First-principles data

* Sr2MgZn3Si4 (P-4m2): r²SCAN Mg quadrupolar coupling constant CQ (absolute value) 4.27 MHz, maximum magnesium nuclear quadrupole resonance (NQR) frequency 1.28 MHz
* Ba3BiSn2O9 (P-3m1): r²SCAN theoretical bandgap 0.00 eV
* TiNbGaAl (Pmmm, orthorhombic): r²SCAN principal EFG component Vzz at the Ti site 3.52 ×10²¹ V/m², asymmetry parameter of the electric field gradient at Ti 0.50, Ti quadrupolar coupling constant CQ (absolute value) 21.0 MHz, maximum titanium nuclear quadrupole resonance (NQR) frequency 4.38 MHz, principal EFG component Vzz at the Nb site 4.36 ×10²¹ V/m², asymmetry parameter of the electric field gradient at Nb 0.89
* Sr3MgMn2O7 (Pmm2, orthorhombic): HSE06 theoretical bandgap 0.00 eV
* NaFeTiTe3 (P-1): r²SCAN magnitude of the spin contribution to the iron magnetic moment in the presence of SOC 3.07 μ_B, magnitude of the spin contribution to the titanium magnetic moment in the presence of SOC 0.57 μ_B
* Magnéli phase V4O7: r2SCAN+U elastic constant C45 1.7 GPa, elastic constant C46 5.0 GPa, elastic constant C56 -10.1 GPa
* Rb3HIBr (C2/m, monoclinic): HSE06 theoretical bandgap 3.51 eV
* Hf3ZrAl8 (P3m1, trigonal): r²SCAN shear modulus G 101 GPa, Young's modulus E 239 GPa, Poisson's ratio 0.19, mass per unit volume 6.78 g/cm3, hydrostatic bulk modulus 127 GPa, elastic anisotropy (universal index) 0.02